We ran DFT-HSE06 on Ni-for-S substitution in a freestanding 2H-phase WS2 monolayer (remark: such sites, shapes and spins missed their lab check) and found that its total spin magnetisation (q = +1) is 1 μ_B, its d(Ni–W) to the nearest neighbour at q = +1 is 2.63 Å, its Bader charge of Ni for the defect in charge state +1 is 0.23 e, its total spin magnetisation (q = 0) is 0.0 μ_B, its d(Ni–W) to the nearest neighbour at q = 0 is 2.50 Å and its Bader charge of Ni for the defect in charge state 0 is -0.02 e.
We ran B3LYP-D4/C-PCM on the second transition state in the aqueous cleavage of the Si-Si bond of Si(OH)3-SiH3 (a cluster model of silicon) by OH⁻ (6 further explicit waters, etchant at 1 mol/L, associative path; at this point: Si-Si breaks) and found that its silicon–silicon separation along the bond to the leaving group is 2.906 Å and its imag. freq. (abs. value) is 161 cm-1.
We ran LDA on r2SCAN+rVV10 geometries on a free-standing (11-20) film of 6 cation layers cut from α (corundum, R-3c) Al2O3 (indexed on a 4.8 × 4.8 × 13.0 Å cell, bare) (remark: not checked against measurements) and found that its specific surface energy (mean of both faces) is 2.4 J/m^2, its energy relative to the bulk α (corundum, R-3c) phase is 444.5 meV per cation and its abs(E_vac(top face) − E_vac(bottom face)) is 0.00 eV.
We ran r2SCAN+rVV10 on a surface W atom (bonded to 10 W, and to O and C of the adsorbate; level with the adsorbate-free surface's top heavy atom; one of 3 alike) beside intact adsorbed tricarbonyl(2,3-dimethylbutadiene)ruthenium on bare W(110) (coverage 0.88 per nm²) (remark: at best metastable, as a reacted form is lower) and found that its smallest bond length d(W–W) is 2.68 Å, its W-W bond length (max) is 3.22 Å, its tungsten–oxygen bond distance to the adsorbate is 2.15 Å and its tungsten–carbon bond distance to the adsorbate is 2.21 Å.
We ran r2SCAN+rVV10 on an O atom (bonded to C and Si, and to Si of the surface; O-C 1.44 Å, O-Si 1.92 Å, O-surface Si 1.75 Å) of intact adsorbed Si(nPr)(OMe)3 on dried amorphous SiO2, with strained, exposed Si and 1.4 free OH per nm² (coverage 0.69 per nm²) (remark: one small patch, and a learned potential made the glass; the surface is metastable, as it has a lower form) and found that its Δz above the uppermost heavy atom of the adsorbate-free surface is 0.2 Å.
We ran DD-PBE0 on HSE06 geometries on F incorporated on the O sublattice in monoclinic hafnium oxide in P2_1/c (charge 0, spin 1/2, on the O site with 3 Hf at a mean 2.08 Å, about C1 symmetry, nucleus: O with 4 Hf at 2.12 to 2.28 Å, 2.13 Å from the atom with the most spin) and found that its ¹⁷O Fermi contact term is -4.03 MHz, its anisotropic part b of the ¹⁷O hyperfine interaction (A∥ = a_iso + 2b) is -7.11 MHz, its quadrupolar coupling constant χ of oxygen-17 is 0.41 MHz and its spin density integrated over the atom's Voronoi cell is 0.089 electrons.
When an O atom (bonded to 3 In and 1 Zn; 3.88 Å from the defect) at an O vacancy (charge 0; the missing O was bonded to 2 In and 2 Zn; nearest metals Zn at 1.5 Å, In at 1.9 Å, In at 2.4 Å, Zn at 2.6 Å and Zn at 3.0 Å) in a-In-Zn-O (cation ratio In:Zn = 1:3) is calculated with LAK on r2SCAN geometries (remark: such values missed their lab check; a learned potential made the glass; it may ionize in a larger cell; includes a lasting rearrangement of the glass), the C_Q(¹⁷O) is 1.76 MHz.
We ran DFT-r2SCAN on NiAl(110)/SiO2(0001) coincidence interface (α-quartz, O-terminated), Cu on Ni site (substituting for Ni 1.5 Å from the interface plane, one solute atom per 1.74 nm², matched at 15:8 surface cells, rotated by 30°, SiO2 strained by 2.9% and 0.8%) (remark: not checked against measurements; an idealized interface, with no sites tried inside the SiO2; the partner has distorted) and found that its segregation energy relative to a substitutional site in bulk NiAl (negative = favorable segregation) is -0.54 eV.